Computed values

T′-La438 | Boltzmann equation in r2SCAN+U | proportion of κ_lat due to intermode phonon tunnelling at 300 K (Boltzmann transport, r²SCAN+U) 9.07 % | mean relative phonon linewidth at 300 K (r2SCAN+U) 2.9 %
MoBO3 [Cmcm] | Boltzmann equation in r2SCAN+U | proportion of κ_lat due to intermode phonon tunnelling at 300 K (Boltzmann transport, r²SCAN+U) 0.48 % | average phonon linewidth-to-frequency ratio at 300 K from the Boltzmann transport equation with r2SCAN+U 0.65 %
Sr₆YFe(BO₃)₆ [R-3] | Boltzmann equation in r2SCAN+U | proportion of κ_lat due to intermode phonon tunnelling at 300 K (Boltzmann transport, r²SCAN+U) 21.68 % | average phonon linewidth-to-frequency ratio at 300 K from the Boltzmann transport equation with r2SCAN+U 2.76 %
YCuO₂ [P2/c] | Boltzmann equation in r2SCAN+U | proportion of κ_lat due to intermode phonon tunnelling at 300 K (Boltzmann transport, r²SCAN+U) 2.23 % | κ_lat anisotropy ratio (max/min) at 300 K from BTE calculations using r2SCAN with a Hubbard U correction 2.05 | minimum over directions of the lattice thermal conductivity κl at 300 K from Boltzmann transport using r2SCAN with a Hubbard U correction 6.78 W/(m·K) | average phonon linewidth-to-frequency ratio at 300 K from the Boltzmann transport equation with r2SCAN+U 1.78 % | isotropically averaged lattice contribution to the thermal conductivity at 300 K (DFT+U, r2SCAN functional) 10.0 W/(m·K)
Pt2TiO6 [Pnnm] | Boltzmann equation in r2SCAN+U | proportion of κ_lat due to intermode phonon tunnelling at 300 K (Boltzmann transport, r²SCAN+U) 2.12 % | κ_lat anisotropy ratio (max/min) at 300 K from BTE calculations using r2SCAN with a Hubbard U correction 3.05 | minimum over directions of the lattice thermal conductivity κl at 300 K from Boltzmann transport using r2SCAN with a Hubbard U correction 13.38 W/(m·K) | average phonon linewidth-to-frequency ratio at 300 K from the Boltzmann transport equation with r2SCAN+U 1.57 % | directionally averaged κL at 300 K (BTE, r2SCAN+U) 23.62 W/(m·K)
RaCu₂O₄ [P4/mnc] | Boltzmann equation in r2SCAN+U | proportion of κ_lat due to intermode phonon tunnelling at 300 K (Boltzmann transport, r²SCAN+U) 2.97 % | κL,max/κL,min (r2SCAN+U, 300 K) 10.8 | lattice thermal conductivity along the least conductive direction at 300 K (r2SCAN+U) 3.17 W/(m·K) | mean relative phonon linewidth at 300 K (r2SCAN+U) 2.1 % | directionally averaged κL at 300 K (BTE, r2SCAN+U) 13.53 W/(m·K)
BeCo₂O₄ [Pnma] | Boltzmann equation in r2SCAN+U+rVV10 | proportion of κ_lat due to intermode phonon tunnelling at 300 K (Boltzmann transport, r²SCAN+U) 0.00 % | average phonon linewidth-to-frequency ratio at 300 K from the Boltzmann transport equation with r2SCAN+U 0.20 %
ZnNiP₂O₇ [P2₁/c] | Boltzmann equation in r2SCAN+U | proportion of κ_lat due to intermode phonon tunnelling at 300 K (Boltzmann transport, r²SCAN+U) 15.00 % | average phonon linewidth-to-frequency ratio at 300 K from the Boltzmann transport equation with r2SCAN+U 2.20 %
Mg₂FeGaAl₂O₈ [P222₁] | Boltzmann equation in r2SCAN+U | proportion of κ_lat due to intermode phonon tunnelling at 300 K (Boltzmann transport, r²SCAN+U) 3.67 % | average phonon linewidth-to-frequency ratio at 300 K from the Boltzmann transport equation with r2SCAN+U 1.14 %
MgVO₂ [I4₁/amd] | Boltzmann equation in r2SCAN+U | proportion of κ_lat due to intermode phonon tunnelling at 300 K (Boltzmann transport, r²SCAN+U) 1.04 % | average phonon linewidth-to-frequency ratio at 300 K from the Boltzmann transport equation with r2SCAN+U 0.75 %
CoAlB₂O₆ [C2/c] | Boltzmann equation in r2SCAN+U | proportion of κ_lat due to intermode phonon tunnelling at 300 K (Boltzmann transport, r²SCAN+U) 0.74 % | κ_lat anisotropy ratio (max/min) at 300 K from BTE calculations using r2SCAN with a Hubbard U correction 1.51 | minimum over directions of the lattice thermal conductivity κl at 300 K from Boltzmann transport using r2SCAN with a Hubbard U correction 44.71 W/(m·K) | average phonon linewidth-to-frequency ratio at 300 K from the Boltzmann transport equation with r2SCAN+U 0.35 % | isotropically averaged lattice contribution to the thermal conductivity at 300 K (DFT+U, r2SCAN functional) 54.0 W/(m·K)
Ni₂FeF₆ [P2₁/c] | Boltzmann equation in r2SCAN+U | proportion of κ_lat due to intermode phonon tunnelling at 300 K (Boltzmann transport, r²SCAN+U) 6.00 % | average phonon linewidth-to-frequency ratio at 300 K from the Boltzmann transport equation with r2SCAN+U 1.70 %